When triclinic CoPd2Ge7Sb [P1] is calculated with HSE06 (remark: doubtful: it includes the strain energy of another functional's geometry), the energy of mixing ΔE_mix (reference states: CoPd2Sb8 and CoPd2Ge8, both in space group P-1) is 4.987 meV atom⁻¹.